First-principles data

When zirconia (ZrO2) (C2/m, #12) is calculated with DFT (r2SCAN), the mean first-shell distance at the Zr site is 2.097 Å.